| crystal | symmetry | case | method | remark | result |
|---|---|---|---|---|---|
| Mo | Im-3m | ordered alloy with Li on 1 of 16 Mo sites, neutral Mo15Li cell of symmetry Pm-3m, in tension along [100], other stresses relaxed | RPBE | - | true stress in tension at 13.3% strain 23.7 GPa; true stress in tension at 15% strain 23.2 GPa; true stress in tension at 17.5% strain 20.3 GPa |
| Pd₂Si | P6̄2m, #189 | Fe2P-type structure, in tension along [10-10], other stresses relaxed | GGA-PBEsol | past the first instability in r2SCAN | true stress in tension at 20% strain 13.4 GPa; true stress in tension at 22.5% strain 13.9 GPa; true stress in tension at 25% strain 14.0 GPa; true stress in tension at 27.5% strain 14.1 GPa; true stress in tension at 30% strain 14.1 GPa; true stress in tension at 32.5% strain 14.2 GPa |
| W | Im-3m | ordered alloy with Al on 1 of 16 W sites, neutral W15Al cell of symmetry Pm-3m, in tension along [100], other stresses relaxed | RPBE | - | true stress in tension at 13.9% strain 23.5 GPa; true stress in tension at 15% strain 23.3 GPa; true stress in tension at 16.2% strain 22.9 GPa; true stress in tension at 17.5% strain 21.9 GPa |
| CdS | F4̄3m, #216 | in tension along [110], other stresses relaxed | RPBE | - | true stress in tension at 1% strain 0.48 GPa; true stress in tension at 2.5% strain 1.18 GPa; true stress in tension at 5% strain 2.28 GPa; true stress in tension at 7.5% strain 3.26 GPa; true stress in tension at 10% strain 4.12 GPa; true stress in tension at 12.5% strain 4.84 GPa |
| VAl₃ | I4/mmm, #139 | D022 structure, in tension along [100], other stresses relaxed | GGA-PBEsol | past the first instability in r2SCAN | true stress in tension at 13.8% strain 18.4 GPa; true stress in tension at 14.4% strain 18.2 GPa; true stress in tension at 15% strain 16.6 GPa |
| Be | P6₃/mmc, #194 | in tension along [2-1-10], other stresses relaxed | r²SCAN | - | true stress in tension at 13.8% strain 21.7 GPa; true stress in tension at 14.4% strain 21.5 GPa |
| TiN | Fm3̄m, #225 | ordered substitutional alloy with C occupying 1/8 of the N sites, neutral Ti8N7C cell of symmetry Fm-3m, in tension along [100], other stresses relaxed | GGA-PBEsol | - | true stress in tension at 15% strain 33.2 GPa; true stress in tension at 17.5% strain 32.5 GPa; true stress in tension at 20% strain 31.3 GPa |
| WS₂ | P6₃/mmc, #194 | 2H polytype, in tension along [0001], other stresses relaxed | rev-vdW-DF2 | - | true stress in tension at 1% strain 0.46 GPa; true stress in tension at 2.5% strain 0.96 GPa; true stress in tension at 5% strain 1.51 GPa; true stress in tension at 7.5% strain 1.74 GPa; true stress in tension at 8.8% strain 1.83 GPa; true stress in tension at 9.4% strain 1.84 GPa |
| CoSi | P2₁3, #198 | B20 structure, in tension along [100], other stresses relaxed | r²SCAN | - | true stress in tension at 15% strain 22.5 GPa; true stress in tension at 17.5% strain 23.4 GPa; true stress in tension at 20% strain 24.1 GPa; true stress in tension at 22.5% strain 24.7 GPa; true stress in tension at 25% strain 24.7 GPa; true stress in tension at 27.5% strain 24.5 GPa |
| Ni2Al3 | P-3m1 | D513 structure, in tension along [2-1-10], other stresses relaxed | RPBE | past the first instability in r2SCAN | true stress in tension at 17.5% strain 21.5 GPa; true stress in tension at 20% strain 22.1 GPa; true stress in tension at 22.5% strain 22.3 GPa; true stress in tension at 25% strain 22.1 GPa; true stress in tension at 27.5% strain 21.4 GPa |
| InN | P6₃mc, #186 | wurtzite structure, in tension along [10-10], other stresses relaxed | RPBE | - | true stress in tension at 15% strain 19.0 GPa; true stress in tension at 17.5% strain 20.7 GPa; true stress in tension at 20% strain 21.3 GPa; true stress in tension at 22.5% strain 20.9 GPa; true stress in tension at 25% strain 4.57 GPa |
| ZnO | P63mc | wurtzite structure, under a constant hydrostatic pressure of 8 GPa, in tension along [0001], other stresses relaxed, stress and strain counted from the hydrostatic state | GGA-PBEsol | - | true stress in tension at 15% strain 29.2 GPa; true stress in tension at 17.5% strain 34.6 GPa; true stress in tension at 20% strain 39.2 GPa; true stress in tension at 22.5% strain 41.5 GPa; true stress in tension at 23.8% strain 41.3 GPa; true stress in tension at 25% strain 37.8 GPa |